First-principles data

ordered Ta$_{0.5}$Nb$_{0.5}$W$_2$ [Cmme] (superlattice with 2/2 periodicity) was studied in PBEsol, where its density equals 17.21 g/cm³, its mean distance to the nearest neighbour equals 2.727 Å, its lattice constant a equals 3.183 Å, its lattice constant b equals 4.521 Å, its lattice constant c equals 27.07 Å and its mean distance from Ta to its 8 nearest neighbours equals 2.775 Å.
Ta6SnSb [Pm-3] (1 + 1 superlattice) was studied in LDA, where its density equals 15.47 g/cm³, its mean distance to the nearest neighbour equals 2.678 Å, its lattice constant a equals 5.221 Å, its mean distance from Sn to its 12 nearest neighbours equals 2.921 Å and its mean distance from Sb to its 12 nearest neighbours equals 2.916 Å.
Within PBEsol, ordered Zr$_{0.5}$Ti$_{0.5}$ [P$\bar{6}$m2] (superlattice with 3/3 periodicity) is found to have a density of 5.910 g/cm³, a mean distance to the nearest neighbour of 2.913 Å, a lattice constant a of 3.039 Å, a lattice constant c of 14.65 Å, a mean distance from Zr to its 12 nearest neighbours of 3.091 Å and a mean distance from Ti to its 12 nearest neighbours of 2.958 Å.
O$_2$SnZn [P4/nmm] (superlattice with 2/2 periodicity) was studied in PBE+D3(BJ), where its density equals 6.049 g/cm³, its mean distance to the nearest neighbour equals 2.079 Å, its lattice constant a equals 3.885 Å, its lattice constant c equals 7.860 Å, its mean distance from Sn to its 4 nearest neighbours equals 2.253 Å and its mean distance from Zn to its 4 nearest neighbours equals 2.021 Å.
Within r2SCAN, Li4Ag2BiSb [P-4m2] (1 + 1 superlattice) is found to have a density of 6.330 g/cm³, a mean distance to the nearest neighbour of 2.882 Å, a lattice constant a of 4.743 Å, a lattice constant c of 6.695 Å, a mean distance from Bi to its 8 nearest neighbours of 2.935 Å and a mean distance from Sb to its 8 nearest neighbours of 2.871 Å.
Within PBEsol, Cd2Hg2Zn2Se3S3 [Pm] (1 + 1 superlattice) is found to have a density of 6.096 g/cm³, a mean distance to the nearest neighbour of 2.471 Å, a lattice constant a of 7.108 Å, a lattice constant b of 4.107 Å, a lattice constant c of 10.17 Å and a β of the conventional cell of 90.01 °.
Within PBE+D3(BJ), S$_2$SeSnTeZr [P3m1] (superlattice with 1/1 periodicity) is found to have a density of 5.373 g/cm³, a mean distance to the nearest neighbour of 2.664 Å, a lattice constant a of 3.745 Å, a lattice constant c of 12.23 Å, a mean distance from Se to its 3 nearest neighbours of 2.701 Å and a mean distance from Te to its 3 nearest neighbours of 2.923 Å.
Within rev-vdW-DF2, ordered W$_{0.5}$Mo$_{0.5}$STe [P3m1] is found to have a density of 7.829 g/cm³, a mean distance to the nearest neighbour of 2.532 Å, a lattice constant a of 3.347 Å, a lattice constant c of 13.10 Å and a mean distance from S to its 3 nearest neighbours of 2.435 Å.
Within PBE, Nb2TiMoN4 [P-3m1] (2 + 2 superlattice) is found to have a density of 7.668 g/cm³, a mean distance to the nearest neighbour of 2.184 Å, a lattice constant a of 2.915 Å, a lattice constant c of 22.70 Å, a mean distance from Mo to its 6 nearest neighbours of 2.194 Å and a mean distance from Ti to its 6 nearest neighbours of 2.147 Å.
O$_6$SnSr$_2$Ti [P4/mmm] was studied in PBEsol, where its density equals 5.766 g/cm³, its mean distance to the nearest neighbour equals 2.124 Å, its lattice constant a equals 3.985 Å, its lattice constant c equals 7.939 Å and its mean distance from Sr to its 12 nearest neighbours equals 2.815 Å.
HgS$_2$Se$_2$SiZn [P$\bar{4}$] (superlattice with 2/2 periodicity) was studied in PBEsol, where its density equals 5.380 g/cm³, its mean distance to the nearest neighbour equals 2.293 Å, its lattice constant a equals 5.303 Å, its lattice constant c equals 11.33 Å, its mean distance from Se to its 3 nearest neighbours equals 2.459 Å and its mean distance from S to its 3 nearest neighbours equals 2.367 Å.
Within PBEsol, Al$_4$Co$_2$IrNi [P4/mmm] (superlattice with 1/1 periodicity) is found to have a density of 8.243 g/cm³, a mean distance to the nearest neighbour of 2.485 Å, a lattice constant a of 4.074 Å, a lattice constant c of 5.786 Å, a mean distance from Ni to its 8 nearest neighbours of 2.471 Å and a mean distance from Ir to its 8 nearest neighbours of 2.526 Å.